Task: estimate the r²SCAN+rVV10 result for chromium tantalum telluride (CrTa$_4$Te$_4$) in Pbam.
Answer: nearest-neighbour Cr–Cr distance 2.40 Å, shortest Cr–Ta bond length 2.63 Å and shortest Ta–Te bond length 2.84 Å